Computed values

According to r2SCAN on r2SCAN+rVV10 geometries, a C atom (bonded to 3 H and Si; one of 3 alike) of intact adsorbed SiMe3(OEt) on a-HfO₂ (6.7 OH/nm²) (areal coverage of 0.84 per square nanometer) (remark: one small patch, and a learned potential made the glass) has a Q_Bader of C (ground state) of -0.73 e, a C Bader charge (core-hole state, incl. hole charge) of -1.43 e, an increase in the adsorbate's Bader electron population with the core hole (an overestimate of the charge transfer) of 0.09 and a range of initial-state C 1s core-level shifts among like atoms (max − min) of 0.41 eV.
According to HSE06-D3//r2SCAN+rVV10, SiHMe3 adsorbed on Si(100)-(2×1), with one F on each dimer atom (intact molecule, surface coverage 0.85 nm^-2) (remark: not checked against measurements; at best metastable, as a reacted form is lower in r2SCAN+rVV10) has an adsorption energy (negative if bound) of -0.46 eV.
At the r2SCAN on HSE06 geometries level, the B–B complex (BSi–BSi) in beta-Si₃N₄ (charge -1, spin 1/2, about Cs symmetry, nucleus: B with 4 N at 1.59 to 1.71 Å, part of the defect, 1.71 Å from the atom with the most spin) shows a boron-11 quadrupole coupling constant (QCC) of 0.58 MHz and a spin density integrated over the atom's Voronoi cell of -0.014 electrons.
At the HSE level, V_As near the interface of Al₂O₃ with cation-terminated In₀.₅Ga₀.₅As(001) (Al₂O₃ on the lower cation-terminated (001) side of In₀.₅Ga₀.₅As, interface 2, site 1.9 Å into the In₀.₅Ga₀.₅As with a coordination shell of 2 Ga and 2 In) (remark: one site in one model; a metastable level; the defect moves or rebonds away from this site; this method missed its lab check) shows an E_t − E_v (+3/+2), In₀.₅Ga₀.₅As of 0.40 eV, an energy from the +3/+2 defect transition level up to the In₀.₅Ga₀.₅As CBM of 0.12 eV, a trap energy E_T − E_V for the +3/+2 transition, with respect to the a-Al₂O₃ valence band of 2.32 eV and a separation between the amorphous Al₂O₃ conduction-band edge and the +3/+2 trap level, E_C − E_t of 3.12 eV.
According to harmonic transition-state theory on rev-vdW-DF2, the reaction CHCC* → CH* + C2* on Al-terminated Al3Ta(110) (remark: this method missed its lab check on barriers) has a log10 of the forward rate constant in s⁻¹ at 200 °C of -7.5, a log10 of the forward rate constant in s⁻¹ at 300 °C of -3.8, a log10 of the forward rate constant in s⁻¹ at 400 °C of -1.3 and a log10 of the site-normalized backward rate constant in s⁻¹ at unit coverages, 300 °C of 7.1.
According to GGA-PBEsol, AlN (wurtzite), B content 16.7% of cation sites (fully relaxed Al₄₀B₈N₄₈ supercell, one special quasi-random structure) has a √(C_33^D/ρ) of 11.00 km/s.
At the HSE06 on r2SCAN geometries level, an O atom (bonded to 3 In; 3.59 Å from the defect) at an O vacancy (charge +2; the missing O was bonded to 3 In and 1 Zn; nearest metals Zn at 2.1 Å, In at 2.2 Å, In at 2.3 Å, In at 2.3 Å and Ga at 3.4 Å) in amorphous 10:1:1 indium-gallium-zinc oxide (remark: such values missed their lab check; a learned potential made the glass) shows a ¹⁷O QCC (C_Q) of 5.02 MHz.
At the GGA-PBEsol level, an isolated Ir adatom on Ir(111) with 0.25 ML of Mn substituted into the surface layer (remark: the added element's arrangement is assumed) shows a nearest-neighbor Ir distance at the saddle point of the minimum-barrier hop of 2.39 Å, a vertical distance above the clean surface's outermost atom at the saddle of the minimum-barrier hop of 1.84 Å, a Bader charge at the saddle point for the most favorable hop of -0.19 e and a magnitude of the adatom's Hirshfeld spin moment at the transition state of the lowest-barrier hop of 0.46 μB.
At the RPBE on rescaled rev-vdW-DF2 geometries level, Ru in place of one Pt atom in the top plane of the Pt(111) surface (remark: the same calculation in rev-vdW-DF2 missed its lab check on pure metals) shows an E_sub (Ru replacing Pt, solid Ru and Pt as references) of 0.69 eV and an E_segr from a like site at 4.6 Å depth to this site (negative if exothermic) of 0.69 eV.
According to rev-vdW-DF2, Mo(CH₃NCH₂) adsorbed on the (110) facet of Mo₅Si₃ with Si as the terminating layer has a shortest adsorbate-to-substrate Mo–Si bond distance of 2.39 Å, a minimum Mo-Mo bond length between adsorbate and surface of 2.66 Å, a shortest adsorbate-to-substrate C–Mo bond distance of 2.24 Å, a shortest adsorbate-to-substrate N–Mo bond distance of 2.15 Å, a longest C–H bond in the adsorbed species of 1.11 Å and a Mo–N bond length in the adsorbate of 2.13 Å.
According to ωB97X-D3(BJ), gaseous RhF6⁻ (triplet, anion of: rhodium hexafluoride) has a length of the shortest bond between central Rh and ligand F of 1.831 Å, a longest Rh–F distance from the central atom to a ligand of 1.871 Å, a minimum F-Rh-F angle of 90 deg and a largest fluorine–rhodium–fluorine bond angle of 180 deg.
According to r2SCAN+rVV10, wurtzite-structure GaN containing 8.33 at.% beryllium and 8.33 at.% tin relative to total cations (σ = 0, monodomain, single SQS configuration, Ga₄₀Be₄Sn₄N₄₈) (remark: not checked against measurements) has an e33 of 0.82 C/m², an e31 of -0.45 C/m², an e15 of -0.30 C/m² and a thin-film piezoelectric stress constant e31,f (clamped) of -0.65 C/m².